Calculated properties

Task: estimate the a mean-field microkinetic model on RPBE//rev-vdW-DF2 (worse than guessing on published processes) result for RuF5 + NH3 + H2 thermal ALD of Ru on an Ru(0001) substrate, reactants dosed in the order listed (doses: 10 Pa for 2 s then 100 Pa for 10 s then 100 Pa for 10 s, with 5 s purges) (remark: this model missed its lab check; etching; that may be false, as this functional puts deposition too far uphill; etching may be this functional's error).
Answer: net Ru deposition per ALD cycle at 400 °C -0.40 atoms/nm²

Task: estimate the a mean-field microkinetic model on rev-vdW-DF2 (worse than guessing on published processes) result for thermal ALD of RuSi on Ru/Si-terminated CsCl-type RuSi(110) from Ru(acac)3, then SiH4, then H2 (doses: 10 Pa for 2 s then 100 Pa for 10 s then 100 Pa for 10 s, with 5 s purges, acac: acetylacetonate) (remark: this model missed its lab check; the model has no sink for the precursor's carbon, so any that stays limits growth; saturation is unsure, as dense layers rebuild the surface; no growth of RuSi, with solid SiO2 favoured; that may be false, as this functional puts deposition too far uphill).
Answer: net Ru deposition per ALD cycle at 200 °C 0.0082 atoms/nm² and net Si deposition per ALD cycle at 200 °C 0.012 atoms/nm²